| Crystal | Symmetry | Theory | Remark | Result |
|---|---|---|---|---|
| Hg<sub>2</sub>Ag<sub>3</sub> | C2/m, No. 12 | MACE-MPA-0 (machine-learned potential) | - | incompressibility 67 GPa |
| ordered Si<sub>0.75</sub>Ge<sub>0.25</sub>O<sub>2</sub> | Pmmm, No. 47 | rigid-ion Morse (force field) | - | volume per atom 9 Å^3/atom |
| Sr<sub>2</sub>NF | Fd-3m, No. 227 | HSE | doubtful | orientationally averaged effective hole mass (harmonic average) 5.207 m0 |
| MgTa<sub>2</sub>O<sub>6</sub> | C2/m, No. 12 | MACE-MPA-0 (machine-learned potential) | - | frequency of the lowest Γ-point optical mode (negative values denote imaginary frequencies) -96.45 cm^-1 |